Simulation summary

an isolated pair of neutral B and Hg atoms, lowest electronic state found, classical scattering by the repulsive part of the potential, by centre-of-mass energy / scalar-relativistic MP2 (remark: not checked against measurements) / momentum transfer cross-section σmt at a collision energy of 100 eV: 2.74 Å² / momentum transfer cross-section σmt at a collision energy of 300 eV: 1.61 Å² / momentum transfer cross-section σmt at a collision energy of 1000 eV: 0.775 Å² / momentum transfer cross-section σmt at a collision energy of 3000 eV: 0.350 Å²
α-cristobalite SiO2(101) slab with single (Q3) silanols at a coverage of 4.9 nm⁻², C atom (in C3H7Cl2HfO; bonded to 3 H and C; one of 2 alike) of the adsorbed product of the step O-HfCl3* + iPrOH → O-HfCl2(OiPr)* + HCl (earlier: HfCl4 binds at O-H and loses Cl as HCl), coverage 0.61 per nm² / HSE06 ΔSCF on r2SCAN+rVV10 geometries (remark: not checked against measurements; the product may have lower forms) / core-level C 1s binding-energy shift (relative to C bonded to 3 H and C in gaseous iPrOH): -0.57 eV
N2H4 adsorbed on ethylbenzene-precovered Ru(0001) (1.3 PhEt/nm²), 1.59 nm² cell, PhEt: ethylbenzene / rev-vdW-DF2 (remark: this method missed its lab check on clean surfaces; the clean surface's cell may differ in width) / ΔΔE_ads vs. clean surface (positive = weaker binding): 0.40 eV
B-Nb2O5 in C2/c, interstitial H / r2SCAN with HSE06 band edges + a polaron self-interaction correction (remark: a lower state may be missing; not checked against measurements) / 0–0 transition energy for hole capture starting from charge state 0: 3.54 eV / Franck–Condon shift for hole capture at charge 0: 0.55 eV / average phonon energy for hole capture in charge state 0: 93 meV / lower limit on the Huang–Rhys factor for hole capture by a center of charge 0: 5.9 / classical barrier for nonradiative hole capture in charge state 0: 4.06 eV / emission linewidth at 300 K for hole capture by the 0 charge state: 0.55 eV
SiH2F2* → SiH2F* + F* on the Si-terminated Mo3Si(110) surface / rev-vdW-DF2 (remark: this method missed its lab check) / activation barrier relative to the adsorbed reactant: 0.68 eV / Ea,app (from the gas-phase reactant): -0.78 eV
Si, interstitial Zr atom (Zr_i), net spin 3 μB at charge +1 and 2 μB at charge 0 / DD-r2SCAN (remark: the spin is unsure; such values missed their lab check) / vertical emission energy for radiative electron capture at charge state +1: 0.26 eV / vertical optical transition energy for electron ionization at q = 0: 0.37 eV / vertical optical emission energy, defect to valence band, charge 0 before capture: 0.77 eV / vertical excitation energy from the VBM to the defect level, initial charge state +1: 0.89 eV
H-terminated Ge(100)-(2×1) (one H per dimer atom) vs. a-SiO2 (4.1 OH/nm²), initial uptake of GeCl4 with no inhibitor, precursor at 10 Pa / transition-state theory on r2SCAN+rVV10 (no better than guessing on published processes) (remark: this method missed its lab check on sticking probabilities; first steps on ideal surfaces, not a film's selectivity; one patch of a glass that a learned potential made; the limits are for a further step that takes 1 s or no time; the reference surface relaxed to a lower form; the slab has a lower form; this approach missed its lab check on selectivity; uptake on H-terminated Ge is rough; uptake on SiO2 may be too high) / lower bound for the base-10 logarithm of the ratio of uptake rates on H-passivated Ge versus SiO2 at 400 °C: -4.2 / lower bound for the base-10 logarithm of the ratio of uptake rates on H-passivated Ge versus SiO2 at 500 °C: -5.1 / lower bound for the base-10 logarithm of the ratio of uptake rates on H-passivated Ge versus SiO2 at 600 °C: -5.8 / upper limit at 400 °C of log10(uptake rate on H-terminated Ge / uptake rate on SiO2): -2.1 / upper limit at 500 °C of log10(uptake rate on H-terminated Ge / uptake rate on SiO2): -1.7 / upper limit at 600 °C of log10(uptake rate on H-terminated Ge / uptake rate on SiO2): -1.4
slab model of the orthorhombic Pca21 Hf0.5Zr0.5O2 (100) surface (free-standing, 6 cation layers), polar axis c, Hf and Zr in alternate planes, with 1 × (O added as a peroxide) on each face per 26 Å² cell / HSE06 on r2SCAN+rVV10 geometries (remark: not checked against measurements; the k-mesh can miss a band edge) / surface ionization energy at the positive end of the polarization: 8.01 eV / ionization potential of the negatively polarized surface: 8.20 eV / electron affinity (EA) on the face with positive polarisation charge: 2.75 eV / electron affinity (negative polarization face): 2.94 eV / computed band gap Eg (counting any surface states): 5.26 eV
gaseous BClI2, name: chlorodiiodoborane / binary-encounter-Bethe (BEB) theory on Hartree-Fock orbitals with an ωB97M-V threshold (remark: not checked against measurements) / total ionisation cross section σ_ion for 70 eV electrons: 14.5 Å² / total ionisation cross section σ_ion for 100 eV electrons: 13.4 Å² / total ionisation cross section σ_ion for 200 eV electrons: 9.92 Å² / total ionisation cross section σ_ion for 500 eV electrons: 5.50 Å² / total ionisation cross section σ_ion for 1000 eV electrons: 3.26 Å²
loss of Br⁻ from gaseous WCl4Br⁻ to give WCl4 / ωB97M-V//ωB97X-D3(BJ) (remark: not checked against measurements) / 0 K dissociation energy: 2.33 eV
AlN, Al-site vacancy next to O substituting for N (V_Al–O_N), charge 0, spin 1, about Cs symmetry, nucleus: N with 3 Al at 1.87 to 1.88 Å, with the most spin, mean of 2 alike / HSE06 / p-orbital spin population in the atom's PAW sphere: 0.484 electrons
amorphous InGaZnO4 with 6.9 OH/nm², reaction O-H* + O-GaMe2* → (O)2GaMe* + CH4 (later ligand exchange; following O-H* + GaMe3 → O-GaMe2* + CH4; the grafted Ga is bonded to two O of the surface), 1.16 nm² cell / ωB97M-V//r2SCAN+rVV10 (remark: not checked against measurements; one patch of a glass that a learned potential made) / overall reaction energy to separated products, best site found: 0.39 eV
rutile MgF2, Zn substituting for Mg (Zn_Mg) / DD-RSH-CAM (remark: a further charge may be stable) / max. stable charge state q: 1 e / lowest stable charge state: -2 e
single Sc adatom on a free-standing pristine 1H-WSe2 monolayer / HSE06+rVV10 on r2SCAN+rVV10 geometries (remark: the same calculation in r2SCAN+rVV10 missed its lab check) / E_sheet + E_free atom − E_sheet+atom at the most stable site: 1.18 eV / penetration transition-state energy vs. free atom: 0.23 eV
CH3C(CH2)C(CH2)CH2 adsorbed on Al-terminated RuAl(100) / RPBE//rev-vdW-DF2 (remark: the same calculation in rev-vdW-DF2 missed its lab check) / ΔEf [CH4(g)/H2(g) reference]: 6.12 eV
bilayer of MoSSe (Se-Mo-S from the bottom) on MoSe2 in AbA AbA stacking, sites lettered from the bottom, anions in capitals, strained to a common lattice / optB86b-vdW (remark: not checked against measurements) / potential step (top vacuum minus bottom vacuum): -736.4 mV